First-principles data

When Cr₂WRh₉ [P3̄m1] is calculated with GGA-PBEsol (remark: without LO-TO splitting), the highest zone-center phonon is 267 cm⁻¹.
When Cu₈Ge [I4/mmm] is calculated with GGA-PBEsol, the formation energy is -0.02 eV per atom.
We ran SevenNet-0 (machine-learned potential) on Fe₃Se [Cmcm] (remark: doubtful: it relaxed to a cell whose proportions differ from the given one's by over 8%) and found that its formation energy is 0.04 eV per atom.
We ran GGA-PBEsol on wurtzite BP [P63mc] and found that its calculated band gap is 0.82 eV. As measured, BP (F-43m) has a band gap of 2.0 eV (298 K).